Calculated properties

TaNb2Co8Al (space group Cm) was studied in MACE-MPA-0 (machine-learned potential), where its formation energy equals -0.22 eV atom⁻¹.